First-principles data

formula & space group & system & theory & theoretical VBM–CBM gap [eV] \\
\hline
WYO4 (010) & Cmmm, #65 & 3.4 Å film & DFT-HSE06 & 0.0 \\
GaZn3Pt4 (100) & I4/mmm, #139 & 4.0 Å film & DFT-HSE06 & 0.0 \\